Computed values

We ran r2SCAN+rVV10 on the 119Sn Mössbauer spectrum of Sn8Sb4Te3 [C2/m] and found that its ⟨δ⟩ relative to CaSnO3 or SnO2 is 3.01 mm/s. We ran r2SCAN+rVV10 on KNaTlI3 [P2_1/m] and found that its E_above_hull is 74 meV/atom, its cohesive energy of the solid is 2.68 eV/atom, its volumetric mass density is 4.49 g/cm³ and its DFT+SOC formation energy is -1.187 eV/atom. When Cs2Ba2PuO6 [C2/m] is calculated with r2SCAN+U, the site-projected magnetic moment of Pu is 2.19 μB. When Sc2Ir5AlB2 [P4/mbm] is calculated with DFT-r2SCAN, the average atomic basin volume of scandium from Bader analysis is 9.3 Å^3, the average atomic basin volume of iridium from Bader analysis is 19.3 Å^3, the average atomic basin volume of aluminum from Bader analysis is 4.6 Å^3 and the average atomic basin volume of boron from Bader analysis is 6.4 Å^3. When AlTeSe4 [P2/m] is calculated with r2SCAN+rVV10, the K_0 is 34 GPa. We ran r2SCAN shifted to the HSE06 gap on FrBi4F13 [I-4] and found that its real part of the refractive index at 589 nm with the electric field perpendicular to c is 1.76 and its refractive index along the c axis at 589 nm is 1.75. We ran DFT-r2SCAN on SrMgAgSn2 [I-4m2] and found that its CIE L* is 75, its color coordinate a* is -4, its b* (CIELAB color) is 2 and its C* is 5. When Rh8SnSb2 [Immm] is calculated with DFT-r2SCAN, the average atomic basin volume of rhodium from Bader analysis is 15.9 Å^3, the average atomic basin volume of tin from Bader analysis is 14.0 Å^3 and the average atomic basin volume of antimony from Bader analysis is 17.6 Å^3. We ran DFT-r2SCAN on SrBi4Ti4O15 [Cmc2_1] and found that its electron effective mass m* is 1.90 mₑ. When BaIn2Sb4 [Pnma] is calculated with r2SCAN+rVV10, the normalized first moment of the occupied Sb 5s projected density of states about the VBM is -9.09 eV, the 5p orbital population per Sb atom (occupied states) is 3.6 and the normalized first moment of the occupied Sb 5p projected density of states about the VBM is -2.54 eV. We ran DFT-r2SCAN on Li12UN6 [R-3] and found that its formation energy is -0.75 eV/atom. We ran DFT-r2SCAN on Sc8As3Te4S [R-3m] and found that its volume-specific absorption cross-section σ_abs/V of a small sphere in H₂O (400–700 nm) is 14 μm²/μm³ and its volume-specific absorption cross-section σ_abs/V of a small sphere in H₂O (700–1350 nm) is 11 μm²/μm³. We ran r2SCAN+rVV10 on WMoS4 [P-3m1] and found that its electron effective mass m* is 0.76 mₑ. When Y4Ag3 [I4/mmm] is calculated with DFT-r2SCAN, the real part of the dielectric constant at a wavelength of 633 nm is 0.87 and the imaginary part of the relative permittivity at 633 nm is 14. We ran DFT-r2SCAN on Sr4Pd4Si [P4_2/n] and found that its unscreened intraband plasma energy is 2.51 eV, its minimum unscreened ħω_p over polarizations is 2.42 eV, its localised surface plasmon Q factor (−ε_1/ε_2) for 633 nm light is 0.41, its solar absorptance at zero transmittance is 43 %, its visible transmittance T_vis at a film thickness of 10 nm is 42 % and its width of the hyperbolic region is 0.00 eV. We ran DFT-r2SCAN on Sc4Pd2In5 [P2/m] and found that its elastic stiffness constant C44 is 45.3 GPa, its elastic stiffness constant C55 is 30.0 GPa, its elastic stiffness constant C66 is 52.3 GPa, its elastic stiffness constant C15 is -15.1 GPa, its elastic stiffness constant C25 is 0.0 GPa and its elastic stiffness constant C35 is 2.2 GPa. When KBS2 [R-3c] is calculated with DFT-r2SCAN, the modulus of the boron nuclear quadrupole coupling e²Qq/h is 2.31 MHz and the maximum boron nuclear quadrupole resonance (NQR) frequency is 1.19 MHz. We ran r2SCAN shifted to the HSE06 gap on Li2InAsS4 [Imma] and found that its calculated absorption onset relative to the band gap is 0.80 eV, its absorption threshold for vertical transitions at α = 10 μm⁻¹ is 2.87 eV, its coefficient of direct absorption for 589 nm light is 0.00 per μm and its ideal PCE at 0.5 μm absorber thickness (direct transitions only) is 6.2 %. We ran DFT-r2SCAN on BaSc2Si3O10 [P21/m] and found that its elastic stiffness constant C46 is 19.0 GPa. We ran r2SCAN shifted to the HSE06 gap on SrMn2As2 [I4/mmm] and found that its calculated absorption onset relative to the band gap is 0.34 eV, its absorption threshold for vertical transitions at α = 10 μm⁻¹ is 1.70 eV, its coefficient of direct absorption for 589 nm light is 18 per μm and its ideal PCE at 0.5 μm absorber thickness (direct transitions only) is 22.9 %. We ran DFT-r2SCAN on ScZr4Se8 [R-3m] and found that its interband ε_2 at 3 eV is 4.0 and its interband ε_2 at 5 eV is 9.8. We ran DFT-r2SCAN on the 119Sn Mössbauer parameters of Sc4Co2RuSn [R-3m] and found that its Sn Mössbauer isomer shift with respect to CaSnO3 or SnO2 is 1.76 mm/s, its Mössbauer quadrupole splitting of tin is 0.34 mm/s, its EFG V_zz (Sn) is -4.09 ×10²¹ V/m² and its electric field gradient asymmetry η at the tin nucleus is 0.00. We ran r2SCAN + spin-orbit coupling on Ga4GeSb2Se [I-42m] and found that its spin-orbit split-off energy is 0.50 eV, its spin-orbit-induced spin splitting in the valence band is 0.00 meV, its VB spin-splitting coefficient α is 0.06 eV Å, its SOC-induced conduction-band spin splitting is 0.00 meV and its CB spin-splitting coefficient α is 0.06 eV Å. When Zr4As3P [R-3m] is calculated with DFT-r2SCAN, the R(450 nm) is 42 %, the R(550 nm) is 40 %, the R(633 nm) is 40 % and the R(650 nm) is 41 %. When Mn3Cr2O8 [C2/m] is calculated with r2SCAN+U, the B/G is 1.57, the longitudinal acoustic velocity is 7.23 km/s, the sound velocity v_T (shear mode) is 4.24 km/s, the mean sound velocity v_m is 4.70 km/s, the Debye temperature is 640 K and the κ_min is 1.8 W/(m·K). When Ca2AlF8 [C2/m] is calculated with DFT-r2SCAN, the E_above_hull is 61 meV/atom, the cohesive energy of the solid is 5.01 eV/atom and the volumetric mass density is 3.11 g/cm³. We ran r2SCAN+rVV10 on CsPbTbCl6 [P312] and found that its electron effective mass m* is 2.70 mₑ. When CaLa2YAs4 [P2/m] is calculated with r2SCAN+rVV10, the shortest Y–As distance is 2.95 Å, the shortest Ca–As distance is 3.00 Å and the shortest La–As distance is 3.03 Å. We ran r2SCAN+rVV10 on MgHfSe3 [Cmc2_1] and found that its hole effective mass along the b axis is 0.46 mₑ, its hole mass parallel to the c-axis is 0.86 mₑ and its m_h* (∥ a) is 1.6 mₑ. We ran DFT-r2SCAN on Sc2Pd3Au2 [C2/m] (remark: metallic, and in good metals electrons carry most of the heat) and found that its B/G is 2.69, its longitudinal acoustic velocity is 4.34 km/s, its sound velocity v_T (shear mode) is 2.17 km/s, its mean sound velocity v_m is 2.43 km/s, its Debye temperature is 282 K and its κ_min is 0.74 W/(m·K). When Cs2Ga2As2O7 [Imm2] is calculated with r2SCAN shifted to the HSE06 gap, the absorption threshold for vertical transitions at α = 1 μm⁻¹ is 5.13 eV, the calculated absorption onset relative to the band gap is 0.22 eV, the absorption threshold for vertical transitions at α = 10 μm⁻¹ is 5.48 eV, the coefficient of direct absorption for 589 nm light is 0.00 per μm and the ideal PCE at 0.5 μm absorber thickness (direct transitions only) is 0.0 %. We ran DFT-r2SCAN on EuNi2Ga3 [Cmcm] and found that its shear modulus of elasticity is 50.9 GPa, its modulus of elasticity is 131 GPa, its Poisson's ratio is 0.28, its volumetric mass density is 8.06 g/cm³, its modulus of hydrostatic compression is 98.1 GPa and its elastic anisotropy (universal index) is 0.32.